Computed values

DFT-PBEsol gives Mg$_{4}$SnSiO$_{8}$ (F$\bar{4}$3m) (-2.4% biaxial strain in the (001) plane) a strain energy E$_{s}$ of 10.37 meV/atom and an average in-plane stress (σ$_{xx}$ + σ$_{yy}$)/2 (tensile > 0) of -6.668 GPa.

DFT-PBE gives Si2CGe (Cm) a cell volume per atom of 14.9 A^3/atom.

DFT-PBE gives LiNa2SbI6 (P4/m) a cell volume per atom of 39.9 A^3/atom.

DFT-PBE gives Al2TaNbO8 (Imm2) an electron effective mass m* of 1.46 m₀.